Simulation summary

With DFT (PBEsol), we obtain for tetragonal La2ThO4Se (P4/mmm) (temperature: 300) a largest principal value of the PBEsol BTE lattice thermal conductivity tensor at 300 K of 9.54 W/m·K, a phonon thermal conductivity κph in the direction of poorest heat conduction at 300 K calculated with PBEsol of 2.68 W/m·K, a lattice thermal conductivity anisotropy ratio (max/min) at 300 K in PBEsol of 3.6, an average κL at 300 K without isotope scattering (PBEsol, phonon BTE) of 7.31 W/m·K, an average phonon linewidth-to-frequency ratio at 300 K from the Boltzmann transport equation with PBEsol of 1.8 % and a thermal-conductivity-weighted median phonon mean free path Λ50 at 300 K (Boltzmann transport, PBEsol) of 18.1 nm.
Calculations on monoclinic lithium zirconium fluoride Li2ZrF6 (C2/c) (temperature: 300) with DFT (PBEsol) yield a largest principal value of the PBEsol BTE lattice thermal conductivity tensor at 300 K of 2.28 W/m·K, an average κL at 300 K without isotope scattering (PBEsol, phonon BTE) of 1.91 W/m·K, a 4ph share of the total scattering rate of heat-carrying phonons in a PBEsol phonon BTE calculation at 300 K of 14 % and a thermal-conductivity-weighted median phonon mean free path Λ50 at 300 K (Boltzmann transport, PBEsol) of 5.1 nm.
Calculations on monoclinic bismuth tantalum oxide BiTaO4 (C2/c) (temperature: 300) with DFT (PBEsol) yield a largest principal value of the PBEsol BTE lattice thermal conductivity tensor at 300 K of 3.86 W/m·K, a lowest directional κL at 300 K from the PBEsol phonon Boltzmann transport equation of 2.33 W/m·K, a lattice thermal conductivity anisotropy κ_max/κ_min at 300 K (PBEsol, BTE) of 1.65, an average κL at 300 K without isotope scattering (PBEsol, phonon BTE) of 2.86 W/m·K, a mean frequency-normalised phonon line width from PBEsol at 300 K of 3.7 % and a thermal-conductivity-weighted median phonon mean free path Λ50 at 300 K (Boltzmann transport, PBEsol) of 14.3 nm.
Calculations on trigonal MoPN (P3m1) (temperature: 300) with DFT (PBEsol) yield a largest principal value of the PBEsol BTE lattice thermal conductivity tensor at 300 K of 120.24 W/m·K, an average κL at 300 K without isotope scattering (PBEsol, phonon BTE) of 120.64 W/m·K, a 4ph share of the total scattering rate of heat-carrying phonons in a PBEsol phonon BTE calculation at 300 K of 1 % and a thermal-conductivity-weighted median phonon mean free path Λ50 at 300 K (Boltzmann transport, PBEsol) of 164.7 nm.